Within r²SCAN, PtNi$_{2}$Al (No. 119) (remark: without LO-TO splitting) is found to have a highest-frequency Γ mode without LO–TO splitting of 316 cm⁻¹.

MgCd2ZnTe4 (Cm) was studied in HSE, where its highest phonon frequency at q = 0 for the cell used in the calculation equals 263.8 cm⁻¹ and its alloy formation enthalpy from the Cm parent compounds Cd$_{3}$ZnTe$_{4}$ and Mg$_{3}$ZnTe$_{4}$ equals 0.382 meV/atom.